Calculated properties

We ran DFT (r2SCAN) on a neutral missing Al atom (VAl) in ordered K$_{0.5}$Na$_{0.5}$AlSi in P4mm, #99 (48-atom cell, from the pure elements) and found that its defect formation energy is 1.91 eV.
When a neutral missing Ga atom (VGa) (site 3 of 5) in ordered GaAs$_{0.4}$Sb$_{0.6}$ in Cm, #8 (30-atom cell, from the pure elements) is calculated with vdW-DF3-opt1 (remark: doubtful: it includes the strain energy of another functional's geometry), the defect formation energy is 2.31 eV.
We ran DFT (r2SCAN) on a neutral missing Pt atom (VPt) in YPt$_2$Ge in P6$_3$/mmc, #194 (32-atom cell, from the pure elements) and found that its defect formation energy is 1.46 eV.
When the neutral O interstitial ($\mathrm{O_{i}}$) in SrPt$_2$Zn$_3$ in P6/mmm, #191 (36-atom cell, from the pure elements) is calculated with BEEF-vdW (remark: doubtful: it includes the strain energy of another functional's geometry), the defect formation energy is -2.77 eV.
We ran DFT (LDA) on a neutral missing Ac atom (VAc) in Ac$_2$SH$_4$ in R$\bar{3}$m, #166 (49-atom cell, from the pure elements) (remark: doubtful: it includes the strain energy of another functional's geometry) and found that its defect formation energy is 8.57 eV.
When a neutral In-on-Sc antisite defect (InSc) (site 3 of 5) in ordered Sc$_{0.625}$In$_{0.25}$Ga$_{0.125}$N in Cm, #8 (32-atom cell, from the pure elements) is calculated with SevenNet-l3i5+D3(BJ) (machine-learned potential), the defect formation energy is 4.71 eV.
When a neutral missing Hg atom (VHg) (site 3 of 3) in ordered Hg$_{0.375}$Zn$_{0.625}$S in Pm, #6 (32-atom cell, from the pure elements) is calculated with BEEF-vdW (remark: doubtful: it includes the strain energy of another functional's geometry), the defect formation energy is 1.76 eV.
When a neutral missing Pd atom (VPd) (site 1 of 3) in Sr$_2$MgPd$_4$Sb$_3$ in P$\bar{4}$m2, #115 (30-atom cell, from the pure elements) is calculated with DFT (LDA) (remark: doubtful: it includes the strain energy of another functional's geometry), the defect formation energy is 1.26 eV.
We ran DFT (r2SCAN) on a neutral missing N atom (VN) (next to 3 Al and 1 Ga) in GaAl$_6$N$_3$P$_4$ in R3m, #160 (42-atom cell, from the pure elements) and found that its defect formation energy is 3.33 eV.
When a neutral Sn-on-Ge antisite defect (SnGe) in ordered Sn$_{0.4375}$Ge$_{0.125}$Si$_{0.4375}$ in P2, #3 (32-atom cell, from the pure elements) is calculated with DFT (r2SCAN), the defect formation energy is 0.05 eV.
When a neutral missing C atom (VC) (site 2 of 3) in Si$_5$C$_3$ in P3m1, #156 (32-atom cell, Si-rich) is calculated with optB88-vdW (remark: doubtful: it includes the strain energy of another functional's geometry), the defect formation energy is -1.10 eV.
We ran hybrid DFT (HSE06) on a neutral missing Mg atom (VMg) in Mg$_3$PtPd$_2$Zn$_3$ in P$\bar{6}$2m, #189 (27-atom cell, from the pure elements) (remark: doubtful: it includes the strain energy of another functional's geometry) and found that its defect formation energy is 1.30 eV.
We ran DFT (LDA) on a neutral Ta-on-Sc antisite defect (TaSc) in ScTaO$_4$ in P2/m, #10 (24-atom cell, from the pure elements) (remark: doubtful: it includes the strain energy of another functional's geometry) and found that its defect formation energy is 4.45 eV.
We ran hybrid DFT (HSE06) on a neutral missing Au atom (VAu) (next to 8 Au, 3 Ti and 1 Zr) in ordered Zr$_{0.5}$Ti$_{0.5}$Au$_3$ in C2/m, #12 (32-atom cell, from the pure elements) (remark: doubtful: it includes the strain energy of another functional's geometry) and found that its defect formation energy is 1.32 eV.
When a neutral Al-on-P antisite defect (AlP) (next to 4 Al) in GaAl$_5$P$_2$As$_4$ in P3m1, #156 (48-atom cell, from the pure elements) is calculated with DFT (PBEsol) (remark: doubtful), the defect formation energy is 3.82 eV.
We ran DFT (PBEsol) on a neutral missing Pb atom (VPb) in PbSe$_3$ in Pnma, #62 (32-atom cell, Pb-rich) and found that its defect formation energy is 1.68 eV.
We ran DFT (r2SCAN) on a neutral missing Zr atom (VZr) in ZrNbSb in Pnma, #62 (24-atom cell, from the pure elements) and found that its defect formation energy is 2.31 eV.
We ran r²SCAN+D4 on a neutral missing Ga atom (VGa) (site 2 of 2) in GaAlBP$_3$ in Cm, #8 (36-atom cell, from the pure elements) and found that its defect formation energy is 4.42 eV.
When a neutral missing W atom (VW) (site 1 of 3) in W$_3$Si$_5$C$_8$ in Pm, #6 (64-atom cell, from the pure elements) is calculated with optPBE-vdW (remark: doubtful: it includes the strain energy of another functional's geometry), the defect formation energy is 1.84 eV.
When a neutral Hf vacancy in Hf2RuZn in P4/mmm (32-atom cell, from the pure elements) is calculated with GAM, the defect formation energy is 3.82 eV.
When a neutral missing S atom (VS) in ordered HgS$_{0.25}$Se$_{0.5}$Te$_{0.25}$ in I$\bar{4}$2m, #121 (32-atom cell, from the pure elements) is calculated with vdW-DF3-opt2, the defect formation energy is 1.71 eV.
We ran DFT (PBEsol) on a neutral missing Ni atom (VNi) (site 1 of 3) in WNi$_7$ in P$\bar{6}$m2, #187 (24-atom cell, W-rich) and found that its defect formation energy is 1.48 eV.
We ran PET-OMat-S (machine-learned potential) on a neutral Mo-on-Ti antisite in TiMoSn in I4/mmm (30-atom cell, from the pure elements) and found that its defect formation energy is 0.91 eV.
We ran DFT (PBEsol) on a neutral missing Rh atom (VRh) (next to 2 Cr and 10 Rh) in CrRh$_7$ in Fm$\bar{3}$m, #225 (32-atom cell, Rh-rich) and found that its defect formation energy is 2.28 eV.
When a neutral missing S atom (VS) in Pd$_5$S$_2$ in P$\bar{1}$, #2 (28-atom cell, S-rich) is calculated with MS-B86bl (remark: doubtful: it includes the strain energy of another functional's geometry), the defect formation energy is 1.32 eV.
We ran DFT (PBEsol) on a neutral missing S atom (VS) (site 1 of 4) in Cd$_5$ZnS$_6$ in R3, #146 (24-atom cell, from the pure elements) and found that its defect formation energy is 2.45 eV.
We ran DFT (PBEsol) on a neutral missing Cr atom (VCr) in CrMn$_2$Al in P4/mmm, #123 (32-atom cell, from the pure elements) (remark: doubtful) and found that its defect formation energy is 2.88 eV.
When a neutral missing Ga atom (VGa) in Ca$_2$Cu$_3$Ga in P6$_3$/mmc, #194 (36-atom cell, from the pure elements) is calculated with hybrid DFT (HSE06) (remark: doubtful: it includes the strain energy of another functional's geometry), the defect formation energy is 2.13 eV.
When a neutral missing Se atom (VSe) in Na$_2$FeSe$_2$ in Ibam, #72 (30-atom cell, from the pure elements) is calculated with PET-OMat-S (machine-learned potential) (remark: not the ground state), the defect formation energy is 2.81 eV.
When a neutral Li interstitial in ZrTiGe4O12 in C2 (36-atom cell, from the pure elements) is calculated with vdW-DF (remark: doubtful: it includes the strain energy of another functional's geometry), the defect formation energy is -1.84 eV.
When a neutral missing Ni atom (VNi) (next to 1 Ca and 11 Ni) in CaNi$_8$ in I4/mmm, #139 (27-atom cell, Ca-rich) is calculated with PET-OMat-S (machine-learned potential), the defect formation energy is 0.95 eV.
We ran MACE-MPA-0 (machine-learned potential) on a neutral Zn-on-Cr antisite defect (ZnCr) in CrIr$_2$Zn in P4/mmm, #123 (32-atom cell, from the pure elements) and found that its defect formation energy is 0.84 eV.